Calculated properties

With HSE06+D3(BJ)-ATM, we obtain for SnSi2GeO8 in Pm (remark: doubtful: it includes the strain energy of another functional's geometry) a mixing enthalpy with respect to P2/m SnSi$_3$O$_8$ and P2/m SnGe$_3$O$_8$ of 13.00 meV/atom.
With PET-OMAD-S+D3(BJ) (machine-learned potential), we obtain for a 2D slab of BiSbSeTe$_2$ in Pm (2 layers) a cleavage energy E$_{cl}$ of 0.8 J/m2.